DFT results

r²SCAN+U predicts that Cl1 Cr1 F1 O2 V1 in I4/m, no. 87 has a maximum local magnetic moment of 2.43 Bohr magnetons, a magnetisation μ0M of 0.00 T and an E(lowest non-FM order) − E(FM) of -1 meV per magnetic atom.